Calculated properties

r²SCAN+rVV10 predicts that Cd substituting for Au in La2Ni4AuSb3 (space group P-4m2) (1 in 4) has a density of states N(E) averaged over approximately EF ± 0.4 eV of 0.537 states/eV per atom.
PBEsol gives Sr incorporated on the Y sublattice in In₆YCa (space group P4/mmm, no. 123) (on 1 of 4 sublattice sites) a substitutional energy of 0.6 eV.
MACE-MPA-0 (machine-learned potential) gives a neutral Ir-on-Pd antisite (next to 12 Pd) in Pd₇Ir (space group Fm3̄m, no. 225) (in the iridium-rich limit, using a cell of 32 atoms) an energy of formation of 0.7 eV.
PBEsol predicts that a neutral Zn-on-Be antisite (site 1 of 3) in Be3CdZn3S7 (space group R3m) (42-atom cell) has a calculated largest gap near EF of 1.883 eV and a calculated highest occupied to lowest unoccupied eigenvalue gap of 1.883 eV.
r2SCAN predicts that the (010) surface of CuRh₅Y₆ (space group Cmmm, no. 65) (14.3 Å thin film) has a density of states N(E) averaged over approximately EF ± 0.2 eV of 0.573 states/eV per atom.
HISS predicts that the (100) surface of Al₂InAs₃ (space group Pmn2₁, no. 31) (12.3 Å thin film) (remark: doubtful: it includes the strain energy of another functional's geometry) has a γ_surf of 0.8 J/m^2.
PBEsol predicts that Na2Ta2SeS3 (space group P3m1) has a unit-cell edge length a of 3.390 Å, a c-axis lattice parameter of 14.41 Å, a density of 6.749 g/cc, an average distance from each atom to its closest neighbor of 2.573 Å and a smallest interatomic separation of 2.483 Å.
HSEsol gives Ni11SbGe4S16 (space group I-4m2) a density of states N(E) averaged over approximately EF ± 0.4 eV of 0.524 states/eV per atom.
HSE06+D3 gives a 2D slab of Lu₂CAt₂ (space group P3̄m1, no. 164) (thickness of 2 layers) a cleavage energy Ecl of 0.2 J/m^2.
PBEsol predicts that a neutral Cu-on-Al antisite in Al₂CuAu₇ (space group I4/mmm, no. 139) (simulation box of 30 atoms) has a density of states N(E) averaged over approximately EF ± 0.4 eV of 0.323 states/eV per atom.
PET-MAD-S 1.6 (machine-learned potential) gives Zn₈N₄H₃F (space group C222, no. 21) (remark: doubtful: the cell and its end members may not have kept one structure) a Zn₂NF–Zn₂NH mixing energy (I41/amd endmembers as reference) of -13.45 meV/atom.
MACE-MPA-0 (machine-learned potential) gives C incorporated on the N sublattice (site 2 of 4) in ScYN₂ (space group P2/m, no. 10) (on 1 of 12 sublattice sites) a substitutional energy of 3.3 eV.